DFT results

Task: estimate the PBEsol+D3(BJ) result for triclinic HgGaAlS3Se (space group P1, no. 1).
Answer: formation energy -0.88 eV/atom